First-principles data

PBE0-D3(BJ)/SMD//B3LYP-D4 gives Si–Si bond cleavage by water in the presence of aqueous F⁻ in the Si model cluster Si(OH)3-SiH3 (associative pathway, 3 additional explicit waters, etchant concentration 1 mol/L) (remark: this method missed its lab check) a Gibbs free energy of the product complex relative to the separated reactants at 25 °C of -90.8 kJ/mol. ωB97X-D3(BJ) predicts that gaseous Rh(O2CH)⁺ (doublet, cation of: (formato)rhodium) has a q_Hirshfeld(Rh) of 0.92 e, a Hirshfeld charge on the formato ligand of 0.08 e, a Hirshfeld spin on Rh of 0.99 and a Hirshfeld spin population on the formato ligand of 0.01.